Simulation summary

When orthorhombic YPt₂Zn₅ in No. 71 is calculated with DFT-r2SCAN, the plasma frequency is 5.10 eV, the rms Fermi velocity is 7.03 ×10⁵ m/s, the resistivity times mean free path is 13.9 ×10⁻¹⁶ Ω m², the lowest plasma frequency is 4.40 eV, the highest plasma frequency is 5.69 eV and the resistivity times mean free path along best axis is 11.3 ×10⁻¹⁶ Ω m². When tetragonal MnFeSi₄ in No. 123 is calculated with DFT-r2SCAN, the plasma frequency is 2.09 eV, the rms Fermi velocity is 2.58 ×10⁵ m/s, the resistivity times mean free path is 38.2 ×10⁻¹⁶ Ω m², the lowest plasma frequency is 1.75 eV, the highest plasma frequency is 2.24 eV and the resistivity times mean free path along best axis is 32.3 ×10⁻¹⁶ Ω m². We ran DFT-r2SCAN on Ca8In2Bi in C2/m and found that its plasma frequency is 1.97 eV, its rms Fermi velocity is 3.07 ×10⁵ m/s, its resistivity times mean free path is 41.4 ×10⁻¹⁶ Ω m², its lowest plasma frequency is 1.80 eV, its highest plasma frequency is 2.18 eV and its resistivity times mean free path along best axis is 35.8 ×10⁻¹⁶ Ω m². We ran DFT-r2SCAN on tetragonal Pd₆GaSb in No. 123 and found that its plasma frequency is 2.08 eV, its rms Fermi velocity is 3.08 ×10⁵ m/s, its resistivity times mean free path is 41.7 ×10⁻¹⁶ Ω m², its lowest plasma frequency is 2.01 eV, its highest plasma frequency is 2.12 eV and its resistivity times mean free path along best axis is 40.5 ×10⁻¹⁶ Ω m². We ran DFT-r2SCAN on monoclinic Zr₂Mn₂Si₂C in No. 12 and found that its plasma frequency is 2.30 eV, its rms Fermi velocity is 2.49 ×10⁵ m/s, its resistivity times mean free path is 25.4 ×10⁻¹⁶ Ω m², its lowest plasma frequency is 1.88 eV, its highest plasma frequency is 2.55 eV and its resistivity times mean free path along best axis is 22.2 ×10⁻¹⁶ Ω m². We ran DFT-r2SCAN on hexagonal Ca₃Mg₂Au₃ in No. 193 and found that its plasma frequency is 3.88 eV, its rms Fermi velocity is 4.94 ×10⁵ m/s, its resistivity times mean free path is 18.2 ×10⁻¹⁶ Ω m², its lowest plasma frequency is 3.65 eV, its highest plasma frequency is 4.00 eV and its resistivity times mean free path along best axis is 17.8 ×10⁻¹⁶ Ω m². We ran DFT-r2SCAN on orthorhombic Sr₂RhIrIn₄ in No. 38 and found that its plasma frequency is 4.20 eV, its rms Fermi velocity is 5.94 ×10⁵ m/s, its resistivity times mean free path is 17.4 ×10⁻¹⁶ Ω m², its lowest plasma frequency is 3.05 eV, its highest plasma frequency is 4.79 eV and its resistivity times mean free path along best axis is 13.1 ×10⁻¹⁶ Ω m². We ran DFT-r2SCAN on monoclinic LiTiVSe₄ in No. 8 and found that its plasma frequency is 0.68 eV, its rms Fermi velocity is 2.32 ×10⁵ m/s, its resistivity times mean free path is 275 ×10⁻¹⁶ Ω m², its lowest plasma frequency is 0.16 eV, its highest plasma frequency is 0.87 eV and its resistivity times mean free path along best axis is 177 ×10⁻¹⁶ Ω m². When rhombohedral Ti₄SnTe₈ in No. 166 is calculated with r2SCAN+rVV10, the plasma frequency is 1.47 eV, the rms Fermi velocity is 2.09 ×10⁵ m/s, the resistivity times mean free path is 57.1 ×10⁻¹⁶ Ω m², the lowest plasma frequency is 0.65 eV, the highest plasma frequency is 1.74 eV and the resistivity times mean free path along best axis is 41.7 ×10⁻¹⁶ Ω m². When orthorhombic PdSn₄ in No. 68 is calculated with DFT-r2SCAN, the plasma frequency is 4.53 eV, the rms Fermi velocity is 7.84 ×10⁵ m/s, the resistivity times mean free path is 19.8 ×10⁻¹⁶ Ω m², the lowest plasma frequency is 4.25 eV, the highest plasma frequency is 4.75 eV and the resistivity times mean free path along best axis is 18.8 ×10⁻¹⁶ Ω m². When Ti2AgIn3 in P4/mmm is calculated with DFT-r2SCAN, the plasma frequency is 2.91 eV, the rms Fermi velocity is 3.49 ×10⁵ m/s, the resistivity times mean free path is 22.0 ×10⁻¹⁶ Ω m², the lowest plasma frequency is 1.63 eV, the highest plasma frequency is 3.37 eV and the resistivity times mean free path along best axis is 16.6 ×10⁻¹⁶ Ω m². When Na2Pd2USe4 in C2/m is calculated with DFT-r2SCAN, the plasma frequency is 0.90 eV, the rms Fermi velocity is 1.73 ×10⁵ m/s, the resistivity times mean free path is 117 ×10⁻¹⁶ Ω m², the lowest plasma frequency is 0.36 eV, the highest plasma frequency is 1.35 eV and the resistivity times mean free path along best axis is 57.1 ×10⁻¹⁶ Ω m². When tetragonal Rh₃Ir₄ in No. 139 is calculated with DFT-r2SCAN, the plasma frequency is 8.47 eV, the rms Fermi velocity is 6.46 ×10⁵ m/s, the resistivity times mean free path is 4.69 ×10⁻¹⁶ Ω m², the lowest plasma frequency is 7.31 eV, the highest plasma frequency is 8.99 eV and the resistivity times mean free path along best axis is 4.09 ×10⁻¹⁶ Ω m². We ran DFT-r2SCAN on rhombohedral Ag₆Ga in No. 148 and found that its plasma frequency is 7.32 eV, its rms Fermi velocity is 11.2 ×10⁵ m/s, its resistivity times mean free path is 10.8 ×10⁻¹⁶ Ω m², its lowest plasma frequency is 7.21 eV, its highest plasma frequency is 7.38 eV and its resistivity times mean free path along best axis is 10.4 ×10⁻¹⁶ Ω m². We ran DFT-r2SCAN on monoclinic V₅Se₂S₂ in No. 12 and found that its plasma frequency is 0.47 eV, its rms Fermi velocity is 1.73 ×10⁵ m/s, its resistivity times mean free path is 445 ×10⁻¹⁶ Ω m², its lowest plasma frequency is 0.06 eV, its highest plasma frequency is 0.81 eV and its resistivity times mean free path along best axis is 158 ×10⁻¹⁶ Ω m². We ran DFT-r2SCAN on monoclinic Mg₃ZnGa₃ in No. 12 and found that its plasma frequency is 5.30 eV, its rms Fermi velocity is 8.53 ×10⁵ m/s, its resistivity times mean free path is 15.9 ×10⁻¹⁶ Ω m², its lowest plasma frequency is 4.25 eV, its highest plasma frequency is 6.35 eV and its resistivity times mean free path along best axis is 11.9 ×10⁻¹⁶ Ω m². We ran DFT-r2SCAN on primitive tetragonal ErRh₄B₄ and found that its plasma frequency is 3.80 eV, its rms Fermi velocity is 3.70 ×10⁵ m/s, its resistivity times mean free path is 13.6 ×10⁻¹⁶ Ω m², its lowest plasma frequency is 3.32 eV, its highest plasma frequency is 4.02 eV and its resistivity times mean free path along best axis is 12.7 ×10⁻¹⁶ Ω m². We ran DFT-r2SCAN on MoZn13 in C2/m and found that its plasma frequency is 3.58 eV, its rms Fermi velocity is 5.81 ×10⁵ m/s, its resistivity times mean free path is 24.0 ×10⁻¹⁶ Ω m², its lowest plasma frequency is 3.01 eV, its highest plasma frequency is 4.35 eV and its resistivity times mean free path along best axis is 17.1 ×10⁻¹⁶ Ω m². When tetragonal V₃Mn₄Co in No. 123 is calculated with DFT-r2SCAN, the plasma frequency is 3.33 eV, the rms Fermi velocity is 3.26 ×10⁵ m/s, the resistivity times mean free path is 16.9 ×10⁻¹⁶ Ω m², the lowest plasma frequency is 3.23 eV, the highest plasma frequency is 3.37 eV and the resistivity times mean free path along best axis is 15.9 ×10⁻¹⁶ Ω m². When orthorhombic ZrNb₂Ru₃ in No. 65 is calculated with DFT-r2SCAN, the plasma frequency is 4.88 eV, the rms Fermi velocity is 3.94 ×10⁵ m/s, the resistivity times mean free path is 9.20 ×10⁻¹⁶ Ω m², the lowest plasma frequency is 3.67 eV, the highest plasma frequency is 5.42 eV and the resistivity times mean free path along best axis is 7.27 ×10⁻¹⁶ Ω m². When orthorhombic MgPtIn₄ in No. 63 is calculated with DFT-r2SCAN, the plasma frequency is 4.83 eV, the rms Fermi velocity is 8.58 ×10⁵ m/s, the resistivity times mean free path is 19.2 ×10⁻¹⁶ Ω m², the lowest plasma frequency is 3.93 eV, the highest plasma frequency is 5.75 eV and the resistivity times mean free path along best axis is 14.5 ×10⁻¹⁶ Ω m². When monoclinic CaMg₁₁Al in No. 12 is calculated with DFT-r2SCAN, the plasma frequency is 4.62 eV, the rms Fermi velocity is 6.99 ×10⁵ m/s, the resistivity times mean free path is 17.1 ×10⁻¹⁶ Ω m², the lowest plasma frequency is 4.35 eV, the highest plasma frequency is 5.08 eV and the resistivity times mean free path along best axis is 14.9 ×10⁻¹⁶ Ω m². When monoclinic Sc₆P₂Te₃S in No. 12 is calculated with DFT-r2SCAN, the plasma frequency is 3.09 eV, the rms Fermi velocity is 4.11 ×10⁵ m/s, the resistivity times mean free path is 22.4 ×10⁻¹⁶ Ω m², the lowest plasma frequency is 1.91 eV, the highest plasma frequency is 3.55 eV and the resistivity times mean free path along best axis is 17.1 ×10⁻¹⁶ Ω m². We ran DFT-r2SCAN on tetragonal Sr₂Ir₃PdAs₄ in No. 115 and found that its plasma frequency is 3.74 eV, its rms Fermi velocity is 5.06 ×10⁵ m/s, its resistivity times mean free path is 18.5 ×10⁻¹⁶ Ω m², its lowest plasma frequency is 2.02 eV, its highest plasma frequency is 4.35 eV and its resistivity times mean free path along best axis is 13.8 ×10⁻¹⁶ Ω m². When tetragonal La₂Ga₃Al₅ in No. 115 is calculated with DFT-r2SCAN, the plasma frequency is 4.64 eV, the rms Fermi velocity is 6.09 ×10⁵ m/s, the resistivity times mean free path is 15.1 ×10⁻¹⁶ Ω m², the lowest plasma frequency is 4.38 eV, the highest plasma frequency is 5.13 eV and the resistivity times mean free path along best axis is 11.9 ×10⁻¹⁶ Ω m². We ran DFT-r2SCAN on tetragonal VNi₁₄Sn in No. 123 and found that its plasma frequency is 2.92 eV, its rms Fermi velocity is 1.82 ×10⁵ m/s, its resistivity times mean free path is 13.8 ×10⁻¹⁶ Ω m², its lowest plasma frequency is 2.49 eV, its highest plasma frequency is 3.11 eV and its resistivity times mean free path along best axis is 12.3 ×10⁻¹⁶ Ω m². We ran r2SCAN+rVV10 on TaBS in P-3m1 and found that its plasma frequency is 2.98 eV, its rms Fermi velocity is 5.44 ×10⁵ m/s, its resistivity times mean free path is 35.9 ×10⁻¹⁶ Ω m², its lowest plasma frequency is 0.62 eV, its highest plasma frequency is 3.63 eV and its resistivity times mean free path along best axis is 24.2 ×10⁻¹⁶ Ω m². We ran DFT-r2SCAN on hexagonal MnTa₄S₈ in No. 194 and found that its plasma frequency is 2.13 eV, its rms Fermi velocity is 3.03 ×10⁵ m/s, its resistivity times mean free path is 34.2 ×10⁻¹⁶ Ω m², its lowest plasma frequency is 1.28 eV, its highest plasma frequency is 2.44 eV and its resistivity times mean free path along best axis is 26.0 ×10⁻¹⁶ Ω m². When monoclinic Cu₃Ag in No. 12 is calculated with DFT-r2SCAN, the plasma frequency is 8.48 eV, the rms Fermi velocity is 11.4 ×10⁵ m/s, the resistivity times mean free path is 7.94 ×10⁻¹⁶ Ω m², the lowest plasma frequency is 8.21 eV, the highest plasma frequency is 8.68 eV and the resistivity times mean free path along best axis is 7.56 ×10⁻¹⁶ Ω m². We ran DFT-r2SCAN on tetragonal LaMnAs₂ in No. 139 and found that its plasma frequency is 2.98 eV, its rms Fermi velocity is 3.18 ×10⁵ m/s, its resistivity times mean free path is 26.3 ×10⁻¹⁶ Ω m², its lowest plasma frequency is 1.06 eV, its highest plasma frequency is 3.58 eV and its resistivity times mean free path along best axis is 19.9 ×10⁻¹⁶ Ω m². When orthorhombic Ti₆Pd₅Sn in No. 65 is calculated with DFT-r2SCAN, the plasma frequency is 3.74 eV, the rms Fermi velocity is 3.09 ×10⁵ m/s, the resistivity times mean free path is 11.8 ×10⁻¹⁶ Ω m², the lowest plasma frequency is 3.33 eV, the highest plasma frequency is 4.00 eV and the resistivity times mean free path along best axis is 10.7 ×10⁻¹⁶ Ω m². When orthorhombic Mg₆NiAu₅ in No. 65 is calculated with DFT-r2SCAN, the plasma frequency is 7.57 eV, the rms Fermi velocity is 11.1 ×10⁵ m/s, the resistivity times mean free path is 9.76 ×10⁻¹⁶ Ω m², the lowest plasma frequency is 7.38 eV, the highest plasma frequency is 7.74 eV and the resistivity times mean free path along best axis is 9.41 ×10⁻¹⁶ Ω m².